Calculated properties

alpha-quartz silica, O vacancy adjacent to Mg substituting for Si, q = -2 | DFT (r2SCAN) (remark: such values missed their lab check) | initial-state ΔBE(O 1s) vs. defect-free crystal (single atom at r = 2.2 Å from defect center) -4.02 eV | O 1s binding energy shift from the defect-free crystal in the initial-state approximation, for one atom 2.3 Å from the defect centre (lower value of 2 site types at this distance) -3.97 eV | initial-state O 1s core-level binding energy shift relative to the pristine crystal for an atom 2.3 Å from the defect center (higher value of 2 inequivalent site types at that distance) -3.89 eV | initial-state ΔBE(O 1s) vs. defect-free crystal (single atom at r = 3.0 Å from defect center) -2.24 eV | initial-state ΔBE(O 1s) vs. defect-free crystal (single atom at r = 3.2 Å from defect center) -2.14 eV | O 1s binding energy shift from the defect-free crystal in the initial-state approximation, for one atom 3.3 Å from the defect centre (lower value of 2 site types at this distance) -2.05 eV
HfZrO4 in Pc, S on O's site, polar orthorhombic phase, Hf and Zr in alternate (001) planes, charge +2, on the O site with 2 Hf at 2.04 to 2.13 Å and 1 Zr at 2.17 Å | DFT (r2SCAN) (remark: such values missed their lab check) | initial-state ΔBE(O 1s) vs. defect-free crystal (single atom at r = 4.4 Å from defect center) 0.56 eV | initial-state ΔBE(O 1s) vs. defect-free crystal (single atom at r = 4.5 Å from defect center) 0.45 eV
rutile germanium dioxide in P4₂/mnm, no. 136, Mo substituting for Ge, q = +2 | DFT (r2SCAN) (remark: such values missed their lab check) | O 1s ΔBE (initial state, defective minus perfect crystal, 2-atom average at 1.8 Å from the defect center) 1.79 eV | initial-state O 1s core-level binding energy shift relative to the pristine crystal, averaged over 2 atoms at 1.9 Å from the defect center (lower value of 2 inequivalent site types at that distance) 1.25 eV | mean O 1s BE shift vs. defect-free bulk in the initial-state approximation (2 atoms 1.9 Å from the defect centre, higher-valued of 2 groups at this distance) 1.35 eV | Ge 2p ΔBE (initial state, defective minus perfect crystal, 2-atom average at 3.0 Å from the defect center) 0.87 eV | O 1s ΔBE (initial state, defective minus perfect crystal, 2-atom average at 3.2 Å from the defect center) 0.72 eV | O 1s binding energy shift from the defect-free crystal in the initial-state approximation, for one atom 3.4 Å from the defect centre (lower value of 2 site types at this distance) 0.49 eV
rutile tin dioxide in P4₂/mnm, no. 136, Pt substituting for Sn, q = 0 | DFT (r2SCAN) (remark: such values missed their lab check) | O 1s ΔBE (initial state, defective minus perfect crystal, 6-atom average at 2.0 Å from the defect center) 0.32 eV | O 1s ΔBE (initial state, defective minus perfect crystal, 4-atom average at 3.6 Å from the defect center) 0.01 eV
beta-gallium oxide in C2/m, no. 12, Ca substituting for Ga, -1 charge state, on the gallium site with 6 oxygen neighbors between 1.94 and 2.07 Å | DFT (r2SCAN) (remark: such values missed their lab check) | O 1s binding energy shift from the defect-free crystal in the initial-state approximation, for one atom 2.2 Å from the defect centre (lower value of 2 site types at this distance) -1.20 eV | mean O 1s BE shift vs. defect-free bulk in the initial-state approximation (2 atoms 2.2 Å from the defect centre, higher-valued of 2 groups at this distance) -1.12 eV | O 1s binding energy shift from the defect-free crystal in the initial-state approximation, for one atom 2.3 Å from the defect centre (lower value of 2 site types at this distance) -0.89 eV | mean O 1s BE shift vs. defect-free bulk in the initial-state approximation (2 atoms 2.3 Å from the defect centre, higher-valued of 2 groups at this distance) -0.82 eV | initial-state ΔBE(O 1s) vs. defect-free crystal (single atom at r = 3.2 Å from defect center) -0.09 eV
IGZO in P2/m, no. 10, Se substituting for O, row-ordered Ga/Zn, charge state +2, at the O site coordinated by 2 Ga (1.90 Å) and 2 Zn (1.99–2.34 Å) | DFT (r2SCAN) (remark: such values missed their lab check) | initial-state ΔBE(O 1s) vs. defect-free crystal (single atom at r = 3.5 Å from defect center) 0.66 eV | initial-state ΔBE(O 1s) vs. defect-free crystal (single atom at r = 4.8 Å from defect center) 0.94 eV
zircon-type hafnium silicate, Si vacancy, q = -4 | DFT (r2SCAN) (remark: such values missed their lab check) | initial-state O 1s core-level binding energy shift relative to the pristine crystal, averaged over 4 atoms at 1.8 Å from the defect center (lower value of 2 inequivalent site types at that distance) -2.09 eV | mean O 1s BE shift vs. defect-free bulk in the initial-state approximation (2 atoms 1.8 Å from the defect centre, higher-valued of 2 groups at this distance) -2.06 eV | O 1s ΔBE (initial state, defective minus perfect crystal, 2-atom average at 3.5 Å from the defect center) -2.70 eV | O 1s ΔBE (initial state, defective minus perfect crystal, 2-atom average at 4.1 Å from the defect center) -0.90 eV | initial-state ΔBE(O 1s) vs. defect-free crystal (single atom at r = 4.3 Å from defect center) -1.01 eV
monoclinic hafnium oxide in P2₁/c, no. 14, Pd substituting for Hf, q = 0 | DFT (r2SCAN) (remark: such values missed their lab check) | oxygen 1s initial-state chemical shift in binding energy, referenced to the perfect lattice, for the atom with the 4th highest value among 4 distinct kinds lying 2.0 Å from the centre of the defect 0.46 eV | O 1s EB(defective) − EB(pristine), initial state only, single atom, 3rd highest value of 4 kinds of site at 2.0 Å from the defect centre 0.63 eV | initial-state O 1s core-level shift (ΔBE) from pristine bulk for one atom in the shell 2.0 Å from the defect center, ranked 2nd of the shell's 4 site classes by decreasing value 0.75 eV | initial-state ΔEB(O 1s), defective minus perfect crystal, for a single atom 2.0 Å from the defect centre (highest signed value of 4 site types there) 1.05 eV | initial-state ΔBE(O 1s) vs. defect-free crystal (single atom at r = 2.1 Å from defect center) 0.35 eV | initial-state ΔBE(O 1s) vs. defect-free crystal (single atom at r = 2.2 Å from defect center) 0.18 eV
baddeleyite (zirconia), F in an interstitial position adjacent to Al substituting for Zr, -2 charge state, on the oxygen site with 3 zirconium neighbors between 2.05 and 2.16 Å | DFT (r2SCAN) (remark: such values missed their lab check) | initial-state ΔBE(O 1s) vs. defect-free crystal (single atom at r = 3.2 Å from defect center) -0.48 eV | initial-state ΔBE(O 1s) vs. defect-free crystal (single atom at r = 3.3 Å from defect center) -0.38 eV | initial-state ΔBE(O 1s) vs. defect-free crystal (single atom at r = 3.5 Å from defect center) -0.49 eV | initial-state ΔBE(O 1s) vs. defect-free crystal (single atom at r = 3.7 Å from defect center) -0.37 eV | initial-state ΔBE(O 1s) vs. defect-free crystal (single atom at r = 3.8 Å from defect center) -0.54 eV
alpha-alumina in R3̄c, no. 167, C in an interstitial position, q = +4 | DFT (r2SCAN) (remark: such values missed their lab check; metastable, as the same atoms form a lower defect) | O 1s EB(defective) − EB(pristine), initial state only, single atom, 3rd highest value of 4 kinds of site at 3.1 Å from the defect centre 1.42 eV | initial-state O 1s core-level shift (ΔBE) from pristine bulk for one atom in the shell 3.1 Å from the defect center, ranked 2nd of the shell's 4 site classes by decreasing value 2.05 eV | initial-state ΔEB(O 1s), defective minus perfect crystal, for a single atom 3.1 Å from the defect centre (highest signed value of 4 site types there) 2.17 eV
anatase titanium dioxide, Ti vacancy adjacent to F substituting for O, q = -3 | DFT (r2SCAN) (remark: such values missed their lab check) | O 1s ΔBE (initial state, defective minus perfect crystal, 2-atom average at 2.1 Å from the defect center) -0.35 eV | O 1s ΔBE (initial state, defective minus perfect crystal, 2-atom average at 2.5 Å from the defect center) -0.55 eV | initial-state O 1s core-level binding energy shift relative to the pristine crystal, averaged over 3 atoms at 3.1 Å from the defect center (lower value of 2 inequivalent site types at that distance) -0.20 eV | initial-state O 1s core-level binding energy shift relative to the pristine crystal for an atom 3.1 Å from the defect center (higher value of 2 inequivalent site types at that distance) -0.16 eV | initial-state ΔBE(O 1s) vs. defect-free crystal (single atom at r = 3.5 Å from defect center) -0.76 eV | O 1s ΔBE (initial state, defective minus perfect crystal, 2-atom average at 3.8 Å from the defect center) -0.32 eV
bixbyite In2O3 in Ia-3, Li on In's site, charge 0, on the In site with 6 O at 2.13 to 2.23 Å | DFT (r2SCAN) (remark: such values missed their lab check) | initial-state O 1s core-level binding energy shift relative to the pristine crystal, averaged over 2 atoms at 2.1 Å from the defect center (lower value of 2 inequivalent site types at that distance) -0.43 eV | mean O 1s BE shift vs. defect-free bulk in the initial-state approximation (2 atoms 2.1 Å from the defect centre, higher-valued of 2 groups at this distance) 1.61 eV | O 1s ΔBE (initial state, defective minus perfect crystal, 2-atom average at 2.2 Å from the defect center) -0.77 eV | O 1s ΔBE (initial state, defective minus perfect crystal, 2-atom average at 3.7 Å from the defect center) -0.18 eV | O 1s ΔBE (initial state, defective minus perfect crystal, 2-atom average at 4.2 Å from the defect center) 0.37 eV